First-principles data

Within r2SCAN, ordered Cd0.5Mg0.5Se0.5Te0.5 (No. 31) is found to have a hole mass (harmonic mean over directions) of 0.514 m_e, a shear modulus (Hill average) of 15.57 GPa, a Young's modulus (Hill average) of 41.78 GPa, a Poisson's ratio (Hill average) of 0.342 and a longitudinal speed of sound in a polycrystal of 3.729 km/s. Ti4SnS10 (C2/m) (on the lattice of Hf4SnS10) was studied in r²SCAN+D3(BJ), where its hole mass (harmonic mean over directions) equals 1.033 m_e. Within r2SCAN, Na2SiSe3 (Cmc21) is found to have a hole mass (harmonic mean over directions) of 1.051 m_e. Within AM05, powellite (calcium molybdate) is found to have a hole mass (harmonic mean over directions) of 2.162 m_e. C3H7NO2Se (P212121) was studied in HSE12s (remark: doubtful), where its hole mass (harmonic mean over directions) equals 6.636 m_e. C18H16S2 (No. 14) (at 4.5 GPa) was studied in TASK (remark: doubtful), where its hole mass (harmonic mean over directions) equals 2.438 m_e. Within r2SCAN, RbBaAs (No. 189) is found to have a hole mass (harmonic mean over directions) of 0.407 m_e, a shear modulus (Hill average) of 6.66 GPa, a Young's modulus (Hill average) of 18.35 GPa, an elastic constant C11 of 33.65 GPa and an elastic constant C12 of 27.61 GPa. IGZO (No. 160) was studied in r²SCAN+D4 (remark: doubtful), where its hole mass (harmonic mean over directions) equals 1.203 m_e. titanium dioxide (No. 88) (on the lattice of NbO2) was studied in PBEsol, where its hole mass (harmonic mean over directions) equals 2.055 m_e and its highest zone-centre vibration of the computed cell equals 757.2 cm⁻¹. As measured, unstrained TiO2 (anatase, I41/amd) has a hole mass of 0.8 m_e (298 K). C4H10 (P21/c) (at 1 GPa) was studied in r²SCAN+D3(BJ) (remark: doubtful), where its hole mass (harmonic mean over directions) equals 3.638 m_e. Nb2Ir2GaBi (No. 122) (on the lattice of Nb2Co2GaBi) was studied in LDA, where its hole mass (harmonic mean over directions) equals 0.360 m_e. Within vdW-DF3-opt1, C4H8N2O3 (P21) (at 1 GPa) is found to have a hole mass (harmonic mean over directions) of 2.358 m_e. Within GLLB-SC, B2 barium sulfide (at 3 GPa) (remark: doubtful) is found to have a hole mass (harmonic mean over directions) of 0.541 m_e. Within PBEsol, Al7P6Sb (No. 8) (at 2 GPa) is found to have a hole mass (harmonic mean over directions) of 0.339 m_e. Within OFR2, ordered Mg0.4Hg0.4Zn0.2Te (No. 119) (+2% biaxial strain in the (001) plane, other dimensions held) is found to have a hole mass (harmonic mean over directions) of 0.216 m_e, an energy relative to the unstrained cell of 7.115 meV/atom and a mean in-plane stress, positive in tension of 1.682 GPa. Na2CaBr4 (No. 139) was studied in r2SCAN, where its hole mass (harmonic mean over directions) equals 1.682 m_e. Within PBEsol, CdTiSeO6 (No. 163) is found to have a hole mass (harmonic mean over directions) of 1.490 m_e, a shear modulus (Hill average) of 50.38 GPa, a Young's modulus (Hill average) of 133.9 GPa, an elastic constant C11 of 270.7 GPa and an elastic constant C12 of 150.0 GPa. Within PBEsol, Ba4Al6O12Se (I-43m) (remark: doubtful) is found to have a hole mass (harmonic mean over directions) of 3.723 m_e. AsSeBr (No. 156) was studied in r²SCAN+D3(BJ), where its hole mass (harmonic mean over directions) equals 0.715 m_e and its median energy of the optical transitions equals 3.582 eV. Within rev-vdW-DF2, ordered Hf0.5Zr0.5S1.75Se0.25 (No. 156) (-1% uniaxial strain along [0001]) is found to have a hole mass (harmonic mean over directions) of 0.301 m_e, an energy relative to the unstrained cell of 0.389 meV/atom and a uniaxial stress, positive in tension of -0.426 GPa. Within r2SCAN, hafnia (No. 60) (+1.5% uniaxial strain along [001], other dimensions held) (remark: doubtful) is found to have a hole mass (harmonic mean over directions) of 2.915 m_e. Within BEEF-vdW, Ag2Bi2ZrO4Se2 (No. 139) (remark: doubtful) is found to have a hole mass (harmonic mean over directions) of 0.693 m_e. ordered Ga0.8Al0.2P (No. 160) (+1.6% biaxial strain in the (0001) plane) was studied in r2SCAN, where its hole mass (harmonic mean over directions) equals 0.263 m_e. In3ScO6 (No. 148) was studied in WC, where its hole mass (harmonic mean over directions) equals 2.145 m_e.